Computed values

r2SCAN+D3(BJ)-ATM run on cubic F6OsRb2 (#225), neutral Os-site vacancy, 36-atom simulation cell finished: density of states within about 0.4 eV of the Fermi level = 0.278 states/eV per atom, spin polarisation near the Fermi level = 81.51 %, net spin moment of the cell = 8 μB, largest spin moment on one atom = 1.660 μB
evGW@r2SCAN run on orthorhombic GeMgP2 (#43) finished: median energy of the optical transitions = 5.178 eV
PET-OMat-S (machine-learned potential) run on tetragonal AlIn4P3Sb2 (#119), Ga on the In site (next to 4 P), substitution level 1/12 finished: substitution energy = -0.14 eV
LDA run on tetragonal GeSiZr4 (#124), neutral H interstitial, 24-atom simulation cell finished: density of states within about 0.4 eV of the Fermi level = 0.536 states/eV per atom
HSE03 run on trigonal Ni3Sr2 (#164), (10-10) surface, 10.5 Å thick film finished: computed band gap = 0.00 eV
SCAN run on orthorhombic Ge2HfO8Ti (#44) finished: formation energy = -2.68 eV/atom
GGA-PBEsol run on V3C2 (Cmcm) finished: formation energy = -0.56 eV/atom
LDA run on tetragonal Al2CuPt2Ru (#115), neutral Cu interstitial, 24-atom simulation cell finished: density of states within about 0.4 eV of the Fermi level = 0.659 states/eV per atom
HISS run on orthorhombic BiO8SbSc2 (#65), (010) surface, 10.4 Å thick film (remark: doubtful: it includes the strain energy of another functional's geometry) finished: surface energy = 0.78 J/m2
MACE-MPA-0 (machine-learned potential) run on AlB2N2P (I-4m2) finished: shear modulus (Hill average) = 90.65 GPa, Young's modulus (Hill average) = 227.9 GPa, elastic constant C11 = 313.5 GPa, elastic constant C12 = 31.48 GPa, elastic constant C13 = 120.0 GPa, elastic constant C33 = 236.7 GPa
LDA run on rhombohedral Al4Ge2RhY (#166), neutral antisite Rh on the Ge sublattice, relative to the pure elements, supercell of 32 atoms (remark: doubtful: it includes the strain energy of another functional's geometry) finished: formation energy = 0.41 eV
r²SCAN run on B1 NSc, Ca on the Sc site, substitution level 1/27 finished: substitution energy = 3.68 eV